Computed values

Within r²SCAN+U, kamchatkite KCu3O(SO4)2Cl (space group Pnma, No. 62) is found to have a net magnetic moment μ of 0.00 μ_B/atom.

Within DFT (r2SCAN), Pu2ClF4 (space group R-3m, No. 166) is found to have a net magnetic moment μ of 1.57 μ_B/atom.